## Si(C6H5)(OH)2-OSiH3 cluster (modelling a low-k film or a silane monolayer) undergoing Si-O bond cleavage by OH⁻ in water, 3 extra explicit H2O, [etchant] = 1 M, associative pathway
PBE0-D3(BJ)/SMD//B3LYP-D4 results
remark: this method missed its lab check
complexation free energy at 25 °C (reactant complex minus separated reactants): -12.8 kJ/mol
G_rel of the 1st TS (forming Si–O bond, 25 °C, zero at separated reactants): 37.0 kJ/mol
Gibbs energy of the addition intermediate at 25 °C measured from the isolated reactants: 16.8 kJ/mol
Gibbs energy at 25 °C of the second transition state, where the silicon–oxygen bond breaks, referenced to infinitely separated reactants: 35.5 kJ/mol
free energy of the product complex with respect to the isolated reactants at 25 °C: -16.3 kJ/mol

## hydrolytic cleavage of the indium–arsenic bond of the InAs model compound In(OH)2(H2O)-AsH2 by H2O in an aqueous medium, +2 explicit H2O, pure H2O, hydrolysis
ωB97M-V/C-PCM//B3LYP-D4 results
remark: this method missed its lab check; includes the metal's uptake of water; the metal may hold too few waters
complexation free energy at 25 °C (reactant complex minus separated reactants): -16.8 kJ/mol
free energy of the first TS referenced to the isolated reactants, 3 H transferred, T = 25 °C: 106.4 kJ/mol
G_INT − ΣG(isolated reactants) at 25 °C for the intact-bond intermediate with nothing new on the metal apart from water: 49.5 kJ/mol
Gibbs energy at 25 °C of the second transition state, where the indium–arsenic bond breaks, referenced to infinitely separated reactants: 46.5 kJ/mol
free energy of the product complex with respect to the isolated reactants at 25 °C: 50.2 kJ/mol

## reaction in which Br2 in water oxidizes the aluminum–phosphorus bond of the AlP model cluster AlCl2(H2O)-PH2, explicit solvation by 3 extra waters, 1 molar etchant, oxidation in more than one elementary step
PBE0-D3(BJ)/SMD//B3LYP-D4 results
remark: this method missed its lab check; includes the metal's uptake of water; the metal may hold too few waters
complexation free energy at 25 °C (reactant complex minus separated reactants): -12.8 kJ/mol
Gibbs energy of the intermediate relative to the separated reactants (with the bond whole and no new group other than water on the metal after the oxidant has split, 25 °C): -245.1 kJ/mol
Gibbs energy at 25 °C of the second transition state, where the aluminum–phosphorus bond breaks, referenced to infinitely separated reactants: -236.5 kJ/mol
free energy of the product complex with respect to the isolated reactants at 25 °C: -261.4 kJ/mol

## aqueous oxidation of the Si-B bond of SiH2(OH)-BH3⁻ (a cluster model of boron-doped silicon) by H2O2 with HF, 3 extra explicit H2O, preassociated etchant at 1 mol/L, concerted oxidation
PBE0-D3(BJ)/SMD//B3LYP-D4 results
remark: this method missed its lab check
complexation free energy at 25 °C (reactant complex minus separated reactants): 8.0 kJ/mol
Gibbs energy of the transition state relative to the separated reactants (Si-O forms, B-O forms, Si-B breaks, O-O breaks and H transfer, 25 °C): 109.0 kJ/mol
free energy of the product complex with respect to the isolated reactants at 25 °C: -461.7 kJ/mol

## aqueous Si–Si hydrolysis of the silicon model cluster Si(OH)3–Si(SiH3)3, in neat water with 3 additional explicit waters, associative route
r²SCAN-D4/SMD//B3LYP-D4 results
remark: this method missed its lab check
complexation free energy at 25 °C (reactant complex minus separated reactants): 3.4 kJ/mol
relative Gibbs energy of intermediate 1 (adduct, 25 °C, separated reactants = 0): 54.1 kJ/mol
TS2 free energy referenced to the infinitely separated reactants (Si–Si bond rupture and H transfer, 25 °C): 59.6 kJ/mol
relative Gibbs energy ΔG of INT2 (bond cleaved, incoming group bound to the central atom, 25 °C, separated reactants as zero): 28.9 kJ/mol
Gibbs free energy change at 25 °C from the separated reactants to the third transition state (2 H transfers): 23.7 kJ/mol
free energy of the product complex with respect to the isolated reactants at 25 °C: -77.5 kJ/mol

## aqueous cleavage of the Sn-O bond of Sn(OH)3-OSn(OH)2CH3 (a cluster model of a tin-oxo resist) by H2O2 (keeping its O-O bond), 3 extra explicit H2O, [etchant] = 1 M, incoming ligand coordinates to the metal first
r²SCAN-D4/SMD//B3LYP-D4 results
remark: this method missed its lab check; includes the metal's uptake of water; the metal may hold too few waters; forms with a further bridge, which can be much lower, were left out
complexation free energy at 25 °C (reactant complex minus separated reactants): -67.4 kJ/mol
G_rel of the 1st TS (forming Sn–O bond, 25 °C, zero at separated reactants): -35.4 kJ/mol
ΔG for forming the first intermediate, with the bond unbroken and a new non-water ligand on the metal, from the separate reactants at 25 °C: -61.3 kJ/mol
G_rel of intermediate 2 after coordination of a new non-water ligand to the metal and before bond cleavage (25 °C, reference: separated reactants): -63.2 kJ/mol
relative Gibbs energy of TS3 (Sn-O scission, 25 °C, separated reactants = 0): -23.7 kJ/mol
free energy of the product complex with respect to the isolated reactants at 25 °C: -48.8 kJ/mol

## ClO⁻-mediated Ge–Ge bond oxidation of the Ge model cluster GeH2(OH)–GeH3 in water, explicit solvation by 3 extra waters, 1 molar etchant, oxidation in more than one elementary step
LC-ωPBE-D3(BJ)/SMD//B3LYP-D4 results
remark: this method missed its lab check
complexation free energy at 25 °C (reactant complex minus separated reactants): 25.0 kJ/mol
Gibbs energy of the addition intermediate at 25 °C measured from the isolated reactants: 40.6 kJ/mol
Gibbs energy of the second transition state relative to the separated reactants (Ge-O forms, Ge-Ge breaks and O-Cl breaks, 25 °C): 123.3 kJ/mol
free energy of the product complex with respect to the isolated reactants at 25 °C: -331.3 kJ/mol

## aqueous cleavage of the Si-N bond of the silicon oxynitride cluster model Si(OSiH3)2(NH2)-NHSiH3 by HF with HCl, 1 M pre-complexed etchant, +3 explicit H2O, associative route
LC-ωPBE-D3(BJ)/SMD//B3LYP-D4 results
remark: this method missed its lab check
complexation free energy at 25 °C (reactant complex minus separated reactants): -18.5 kJ/mol
Gibbs free energy of the first transition state (Si-F bond formation and H transfer) relative to the separated reactants at 25 °C: -3.0 kJ/mol
relative Gibbs energy of intermediate 1 (adduct, 25 °C, separated reactants = 0): -37.0 kJ/mol
Gibbs free energy change from the isolated reactants to the second transition state (hydrogen transfer) at 25 °C: -38.9 kJ/mol
Gibbs free energy of the second intermediate (adduct) relative to the separated reactants at 25 °C: -52.5 kJ/mol
relative Gibbs energy of the third transition state (Si-O bond formation, 25 °C, separated reactants = 0): -41.2 kJ/mol

## the aqueous oxidation of the Si-Ge bond of SiH2(OH)-GeH3 (a cluster model of SiGe) by H2O2 with HCl, 3 further explicit waters, etchant at 1 mol/L, its parts already together, multistep oxidation
ωB97M-V/C-PCM//B3LYP-D4 results
remark: this method missed its lab check
complexation free energy at 25 °C (reactant complex minus separated reactants): 21.7 kJ/mol
G_rel of the 1st TS (Si–O formation with 2-fold H transfer, 25 °C, separated reactants as reference): 39.0 kJ/mol
Gibbs energy of the addition intermediate at 25 °C measured from the isolated reactants: 34.5 kJ/mol
Gibbs free energy of TS2 relative to the free reactants at 25 °C (Ge–O forms, Si–Ge breaks, O–O breaks and 2 H transfers): 85.5 kJ/mol
free energy of the product complex with respect to the isolated reactants at 25 °C: -452.0 kJ/mol

## Ge-O bond breaking by OH⁻(aq) in GeO2 modeled as a Ge(OH)3-OGe(OH)3 cluster, 2 extra explicit H2O, [etchant] = 1 M, associative pathway
PBE0-D3(BJ)/SMD//B3LYP-D4 results
remark: this method missed its lab check
complexation free energy at 25 °C (reactant complex minus separated reactants): -39.5 kJ/mol
Gibbs free energy of the first transition state (Ge-O bond formation and H transfer) relative to the separated reactants at 25 °C: -16.6 kJ/mol
Gibbs energy of the addition intermediate at 25 °C measured from the isolated reactants: -36.7 kJ/mol
Gibbs energy at 25 °C of the second transition state, where the germanium–oxygen bond breaks, referenced to infinitely separated reactants: -8.3 kJ/mol
free energy of the product complex with respect to the isolated reactants at 25 °C: -31.1 kJ/mol

## the aqueous cleavage of the Si-O bond of Si(OH)F2-OSiH3 (a cluster model of SiO2) by acid hydrolysis with H3O⁺, 2 further explicit waters, etchant at 1 mol/L, associative path
DLPNO-CCSD(T)/CBS//B3LYP-D4 plus ωB97M-V/SMD solvation results
remark: this method missed its lab check; probably too high, as the hydronium must stay beside the bond
complexation free energy at 25 °C (reactant complex minus separated reactants): 29.3 kJ/mol
G_rel of the 1st TS (forming Si–O bond, 25 °C, zero at separated reactants): 60.9 kJ/mol
relative Gibbs energy of intermediate 1 (adduct, 25 °C, separated reactants = 0): 56.1 kJ/mol
Gibbs free energy change from the isolated reactants to the second transition state (hydrogen transfer) at 25 °C: 84.0 kJ/mol
Gibbs free energy of the second intermediate (adduct) relative to the separated reactants at 25 °C: 77.9 kJ/mol
ΔG(separated reactants → H-transfer TS3) at 25 °C: 81.8 kJ/mol

## the aqueous cleavage of the Si-O bond of Si(C2H5)(CH3)2-OSiH3 (a cluster model of a silylated oxide or low-k film) by HF with H3O⁺, 3 further explicit waters, etchant at 1 mol/L, its parts already together, direct path with no adduct
ωB97M-V/SMD//B3LYP-D4 results
remark: this method missed its lab check
complexation free energy at 25 °C (reactant complex minus separated reactants): 28.0 kJ/mol
ΔG(TS) vs. isolated reactants at 25 °C (Si–F formation, Si–O scission, 3 H transfers): 79.4 kJ/mol
free energy of the product complex with respect to the isolated reactants at 25 °C: 8.4 kJ/mol

## the aqueous cleavage of the Ge-O bond of Ge(OH)3-OSiH3 (a cluster model of SiGe's oxide) by H3PO4, 2 further explicit waters, etchant at 1 mol/L, associative path
PBE0-D3(BJ)/SMD//B3LYP-D4 results
remark: this method missed its lab check
complexation free energy at 25 °C (reactant complex minus separated reactants): 12.1 kJ/mol
G_rel of the 1st TS (forming Ge–O bond, 25 °C, zero at separated reactants): 21.1 kJ/mol
relative Gibbs energy of intermediate 1 (adduct, 25 °C, separated reactants = 0): 9.7 kJ/mol
Gibbs free energy of the second intermediate (adduct) relative to the separated reactants at 25 °C: 37.3 kJ/mol
relative Gibbs energy of TS3 (Ge-O scission, 25 °C, separated reactants = 0): 40.5 kJ/mol
free energy of the product complex with respect to the isolated reactants at 25 °C: 9.4 kJ/mol

## H2O2/HCl-mediated oxidation of the Si-Si bond of SiH(OSiH3)2-SiH3 (cluster model for native silicon oxide) in water, 3 extra explicit H2O, preassociated etchant at 1 mol/L, concerted oxidation
PBE0-D3(BJ)/SMD//B3LYP-D4 results
remark: this method missed its lab check
complexation free energy at 25 °C (reactant complex minus separated reactants): 37.4 kJ/mol
relative Gibbs energy of the TS referenced to separated reactants (2 Si-O bonds formed, Si-Si bond broken, O-O bond broken, 3 H transferred, 25 °C): 108.0 kJ/mol
free energy of the product complex with respect to the isolated reactants at 25 °C: -501.1 kJ/mol

## the aqueous cleavage of the Ge-Ge bond of Ge(OGeH3)3-GeH3 (a cluster model of germanium under its native oxide) by HF, 3 further explicit waters, etchant at 1 mol/L, associative path
ωB97M-V/SMD//B3LYP-D4 results
remark: this method missed its lab check
complexation free energy at 25 °C (reactant complex minus separated reactants): 17.8 kJ/mol
G_rel of the 1st TS (Ge–F formation with 2-fold H transfer, 25 °C, separated reactants as reference): 51.7 kJ/mol
relative Gibbs energy of intermediate 1 (adduct, 25 °C, separated reactants = 0): 50.5 kJ/mol
G(TS2) − G(separated reactants) for the Ge–Ge bond-breaking step at 25 °C: 156.8 kJ/mol
relative Gibbs energy ΔG of INT2 (bond cleaved, incoming group bound to the central atom, 25 °C, separated reactants as zero): 140.3 kJ/mol
Gibbs free energy change at 25 °C from the separated reactants to the third transition state (2 H transfers): 141.2 kJ/mol

## H3O⁺-mediated hydrolysis of the Si–O bond of Si(OH)2F-OH in water, 3 extra explicit H2O, [etchant] = 1 M, associative pathway
r²SCAN-D4/SMD//B3LYP-D4 results
remark: this method missed its lab check; probably too high, as the hydronium must stay beside the bond
complexation free energy at 25 °C (reactant complex minus separated reactants): 23.7 kJ/mol
relative Gibbs energy of intermediate 1 (adduct, 25 °C, separated reactants = 0): 59.0 kJ/mol
Gibbs free energy of the second intermediate (adduct) relative to the separated reactants at 25 °C: 54.5 kJ/mol
relative free energy ΔG of the adduct INT3 at 25 °C with the separated reactants as reference: 58.1 kJ/mol
ΔG_TS4 relative to the sum of the isolated reactants (Si-O scission, T = 25 °C): 59.9 kJ/mol
free energy of the product complex with respect to the isolated reactants at 25 °C: 21.3 kJ/mol

## aqueous oxidation of the Si-H bond of SiF3-H by peracetic acid with HF, 3 more explicit waters, c(etchant) = 1 mol/L, etchant preassembled, oxidation in multiple steps
ωB97M-V/SMD//B3LYP-D4 results
remark: this method missed its lab check
complexation free energy at 25 °C (reactant complex minus separated reactants): 18.1 kJ/mol
G_rel of the 1st TS (Si–O formation with 3-fold H transfer, 25 °C, separated reactants as reference): 30.4 kJ/mol
relative Gibbs energy of intermediate 1 (adduct, 25 °C, separated reactants = 0): 28.4 kJ/mol
free energy of the Si–F bond-forming/H-transfer transition state TS2 at 25 °C relative to the reactants at infinite separation: 46.1 kJ/mol
Gibbs free energy of the second intermediate (adduct) relative to the separated reactants at 25 °C: 37.7 kJ/mol
Gibbs energy of the third transition state relative to the separated reactants (H-O forms, Si-H breaks and O-O breaks, 25 °C): 72.3 kJ/mol

## acid hydrolysis of the Si–H bond in SiH3-H by aqueous H3O⁺, 1 M etchant, +3 explicit H2O, direct reaction, no adduct formed
LC-ωPBE-D3(BJ)/SMD//B3LYP-D4 results
remark: this method missed its lab check; probably too high, as the hydronium must stay beside the bond
complexation free energy at 25 °C (reactant complex minus separated reactants): 29.3 kJ/mol
G(TS) − ΣG(isolated reactants) at 25 °C for Si–O formation and Si–H scission with transfer of 3 H: 131.9 kJ/mol
free energy of the product complex with respect to the isolated reactants at 25 °C: -10.5 kJ/mol

## breaking of the silicon-silicon bond in Si(SiH3)F2-SiH3 (a molecular model of silicon) by the OH⁻ ion in water, 1 extra explicit H2O, 1 M etchant, associative mechanism
r²SCAN-D4/SMD//B3LYP-D4 results
remark: this method missed its lab check; with so few waters the separated reactants lie too high, so the etchant seems too reactive
complexation free energy at 25 °C (reactant complex minus separated reactants): 26.9 kJ/mol
Gibbs energy of the addition intermediate at 25 °C measured from the isolated reactants: -82.1 kJ/mol
TS2 free energy referenced to the infinitely separated reactants (Si–Si bond rupture and H transfer, 25 °C): -41.7 kJ/mol
free energy of the product complex with respect to the isolated reactants at 25 °C: -186.6 kJ/mol

## Si-Ge bond breaking by HF2⁻(aq) in SiGe modeled as a SiF3-Ge(GeH3)3 cluster, 3 extra explicit H2O, [etchant] = 1 M, associative pathway
LC-ωPBE-D3(BJ)/SMD//B3LYP-D4 results
remark: this method missed its lab check
complexation free energy at 25 °C (reactant complex minus separated reactants): 30.1 kJ/mol
relative Gibbs energy of intermediate 1 (adduct, 25 °C, separated reactants = 0): -4.9 kJ/mol
free energy of the Si–F bond-forming/H-transfer transition state TS2 at 25 °C relative to the reactants at infinite separation: 20.1 kJ/mol
Gibbs free energy of the second intermediate (adduct) relative to the separated reactants at 25 °C: 0.5 kJ/mol
free-energy change for forming the third intermediate (cleaved bond, new group at the reaction centre) from the separated reactants at 25 °C: 15.4 kJ/mol
free energy of the product complex with respect to the isolated reactants at 25 °C: -109.8 kJ/mol

## the aqueous cleavage of the Ge-Ge bond of GeH(GeH3)(OH)-GeH3 (a cluster model of germanium) by OH⁻ with N(CH3)4⁺, 3 further explicit waters, etchant at 1 mol/L, its parts already together, associative path
LC-ωPBE-D3(BJ)/SMD//B3LYP-D4 results
remark: this method missed its lab check
complexation free energy at 25 °C (reactant complex minus separated reactants): 7.6 kJ/mol
Gibbs free energy of the first transition state (Ge-O bond formation and H transfer) relative to the separated reactants at 25 °C: 33.0 kJ/mol
relative Gibbs energy of intermediate 1 (adduct, 25 °C, separated reactants = 0): 24.7 kJ/mol
relative Gibbs energy ΔG of INT2 (bond cleaved, incoming group bound to the central atom, 25 °C, separated reactants as zero): 57.8 kJ/mol
ΔG(separated reactants → H-transfer TS3) at 25 °C: 73.9 kJ/mol
free energy of the product complex with respect to the isolated reactants at 25 °C: 1.0 kJ/mol

## aqueous H2O2/NH3 oxidation of the Si-H bond, with Si(OSiH3)2(SiH3)-H as a cluster model of the native oxide of silicon, 3 more explicit waters, c(etchant) = 1 mol/L, etchant preassembled, oxidation in multiple steps
PBE0-D3(BJ)/SMD//B3LYP-D4 results
remark: this method missed its lab check
complexation free energy at 25 °C (reactant complex minus separated reactants): 29.9 kJ/mol
Gibbs free energy of the first transition state (Si-O bond formation and H transfer) relative to the separated reactants at 25 °C: 41.1 kJ/mol
Gibbs energy of the addition intermediate at 25 °C measured from the isolated reactants: 27.2 kJ/mol
ΔG(25 °C) for separated reactants → TS2 (Si–H and O–O cleavage with H–O formation and H transfer): 61.4 kJ/mol
free energy of the product complex with respect to the isolated reactants at 25 °C: -434.1 kJ/mol

## hydrolytic cleavage of the hafnium–oxygen bond of the HfO2 model compound Hf(OH)3-OHf(OH)3 by H2O in an aqueous medium, 1 extra explicit H2O, pure water with no added etchant, hydrolytic mechanism
ωB97M-V/C-PCM//B3LYP-D4 results
remark: this method missed its lab check; includes the metal's uptake of water; the metal may hold too few waters; forms with a further bridge, which can be much lower, were left out
complexation free energy at 25 °C (reactant complex minus separated reactants): -67.4 kJ/mol
transition-state Gibbs energy with respect to the separated reactants (Hf–O scission, 25 °C): -5.2 kJ/mol
free energy of the product complex with respect to the isolated reactants at 25 °C: -0.3 kJ/mol

## H3O⁺-promoted hydrolysis of the Si–N bond of the Si3N4 model cluster SiF3-NHSi(NH2)3 in water, 3 extra explicit H2O, [etchant] = 1 M, associative pathway
ωB97M-V/SMD//B3LYP-D4 results
remark: this method missed its lab check
complexation free energy at 25 °C (reactant complex minus separated reactants): -6.5 kJ/mol
G_rel of the 1st TS (forming Si–O bond, 25 °C, zero at separated reactants): -0.6 kJ/mol
relative Gibbs energy of intermediate 1 (adduct, 25 °C, separated reactants = 0): -22.4 kJ/mol
Gibbs free energy of the second intermediate (adduct) relative to the separated reactants at 25 °C: -42.3 kJ/mol
ΔG(separated reactants → H-transfer TS3) at 25 °C: -8.6 kJ/mol
relative free energy ΔG of the adduct INT3 at 25 °C with the separated reactants as reference: -34.7 kJ/mol

## HF-mediated Si–N bond scission in the SiCN model cluster Si(OH)3-N(CH3)SiH3 in water, 3 extra explicit H2O, [etchant] = 1 M, associative pathway
ωB97M-V/C-PCM//B3LYP-D4 results
remark: this method missed its lab check
complexation free energy at 25 °C (reactant complex minus separated reactants): 26.2 kJ/mol
G_rel of the 1st TS (forming Si–F bond, 25 °C, zero at separated reactants): 38.1 kJ/mol
Gibbs energy of the addition intermediate at 25 °C measured from the isolated reactants: -18.2 kJ/mol
Gibbs energy at 25 °C of the second transition state, where the silicon–nitrogen bond breaks, referenced to infinitely separated reactants: -3.4 kJ/mol
free energy of the product complex with respect to the isolated reactants at 25 °C: -37.5 kJ/mol

## OH⁻-driven scission of the Si–P bond of Si(OH)3–PH2, a cluster model of P-doped silicon, in aqueous solution, 3 extra explicit H2O, [etchant] = 1 M, associative pathway
LC-ωPBE-D3(BJ)/SMD//B3LYP-D4 results
remark: this method missed its lab check
complexation free energy at 25 °C (reactant complex minus separated reactants): -8.4 kJ/mol
Gibbs free energy of the first transition state (Si-O bond formation and H transfer) relative to the separated reactants at 25 °C: 45.9 kJ/mol
relative Gibbs energy of intermediate 1 (adduct, 25 °C, separated reactants = 0): 16.2 kJ/mol
relative Gibbs energy ΔG of INT2 (bond cleaved, incoming group bound to the central atom, 25 °C, separated reactants as zero): -26.7 kJ/mol
ΔG(separated reactants → H-transfer TS3) at 25 °C: -15.5 kJ/mol
free energy of the product complex with respect to the isolated reactants at 25 °C: -82.9 kJ/mol

## aqueous cleavage of the Ge-H bond of GeH3-H by HF with H3O⁺, extra explicit H2O: 3, etchant: 1 mol/L, preassociated, pathway: direct, no adduct
r²SCAN-D4/SMD//B3LYP-D4 results
remark: this method missed its lab check
complexation free energy at 25 °C (reactant complex minus separated reactants): 26.6 kJ/mol
G(TS) − ΣG(isolated reactants) at 25 °C for Ge–F formation and Ge–H scission with transfer of 3 H: 119.9 kJ/mol
free energy of the product complex with respect to the isolated reactants at 25 °C: 14.6 kJ/mol

## aqueous Ti-O scission with F⁻ as the etching species (Ti(OH)3-OTi(OH)3 cluster for TiO2), 2 extra explicit H2O, [etchant] = 1 M, incoming ligand coordinates to the metal first
PBE0-D3(BJ)/SMD//B3LYP-D4 results
remark: this method missed its lab check; includes the metal's uptake of water; the metal may hold too few waters; forms with a further bridge, which can be much lower, were left out
complexation free energy at 25 °C (reactant complex minus separated reactants): -17.3 kJ/mol
G_rel of the 1st TS (forming Ti–F bond, 25 °C, zero at separated reactants): 2.8 kJ/mol
G_rel of the intermediate after coordination of a new non-water ligand to the metal and before bond cleavage (25 °C, reference: separated reactants): -27.6 kJ/mol
Gibbs energy at 25 °C of the second transition state, where the titanium–oxygen bond breaks, referenced to infinitely separated reactants: 10.2 kJ/mol
free energy of the product complex with respect to the isolated reactants at 25 °C: -1.7 kJ/mol

## Si–O bond cleavage in SiF3-OPO(OH)2 (a cluster model of phosphosilicate glass) by HF2⁻ in aqueous solution, 3 extra explicit H2O, [etchant] = 1 M, associative pathway
r²SCAN-D4/SMD//B3LYP-D4 results
remark: this method missed its lab check
complexation free energy at 25 °C (reactant complex minus separated reactants): -35.9 kJ/mol

## wet-etch step in which F⁻, with NH4⁺ present, breaks the Si-Si bond of SiH2-Si on an edge of a ten-atom silicon cluster terminated by H (cluster model of the (100) Si face), in aqueous solution, 1 M pre-complexed etchant, +3 explicit H2O, associative route
r²SCAN-D4/SMD//B3LYP-D4 results
remark: this method missed its lab check
complexation free energy at 25 °C (reactant complex minus separated reactants): 28.4 kJ/mol
G_rel of the 1st TS (forming Si–F bond, 25 °C, zero at separated reactants): 59.8 kJ/mol
relative Gibbs energy of intermediate 1 (adduct, 25 °C, separated reactants = 0): 54.5 kJ/mol
G(TS2) − G(separated reactants) for the Si–Si bond-breaking step at 25 °C: 99.2 kJ/mol
relative Gibbs energy ΔG of INT2 (bond cleaved, incoming group bound to the central atom, 25 °C, separated reactants as zero): 80.8 kJ/mol
ΔG(TS3) vs. separated reactants (Si–O formation, H transfer, 25 °C): 92.0 kJ/mol

## reaction GeH2(GeH3)-GeH3 + H2O (Ge-Ge cleavage, aqueous, Ge cluster model), no additional explicit waters, 1 M etchant, direct pathway without adduct formation
r²SCAN-D4/SMD//B3LYP-D4 results
remark: this method missed its lab check
complexation free energy at 25 °C (reactant complex minus separated reactants): 11.4 kJ/mol
Gibbs energy of the transition state relative to the separated reactants (Ge-O forming, Ge-Ge breaking and H transfer, 25 °C): 192.9 kJ/mol
free energy of the product complex with respect to the isolated reactants at 25 °C: 34.6 kJ/mol

## the aqueous cleavage of the Si-H bond of SiH2(SiH3)-H (a cluster model of silicon) by HF2⁻ with NH4⁺, 3 further explicit waters, etchant at 1 mol/L, its parts already together, associative path
DLPNO-CCSD(T)/CBS//B3LYP-D4 plus ωB97M-V/SMD solvation results
remark: this method missed its lab check
complexation free energy at 25 °C (reactant complex minus separated reactants): 35.0 kJ/mol
Gibbs free energy of the first transition state (Si-F bond formation and H transfer) relative to the separated reactants at 25 °C: 85.1 kJ/mol
Gibbs energy of the addition intermediate at 25 °C measured from the isolated reactants: 80.7 kJ/mol
relative Gibbs energy of TS2 (Si-H cleavage and H transfer, 25 °C, separated reactants = 0): 84.4 kJ/mol
free energy of the product complex with respect to the isolated reactants at 25 °C: -47.4 kJ/mol